Computed values

Bi5Sb3S12 (space group Pm) | PBEsol+D3(BJ) (remark: doubtful: it includes the strain energy of another functional's geometry) | energy of mixing from Sb2S3 and Bi2S3 in the Pnma structure 3.814 meV/atom
Bi7SbS12 (space group Pm) | MS1 (remark: doubtful: it includes the strain energy of another functional's geometry) | energy of mixing from Sb2S3 and Bi2S3 in the Pnma structure 1.378 meV/atom